Calculated properties

Crystal, Space group, Theory, Relative energy vs. the R-3m polymorph [meV per atom]
SnGe, F-43m, GFN1-xTB (tight binding), -68.19
Mg3ZnO4, Pm-3m, RPBE, -4.32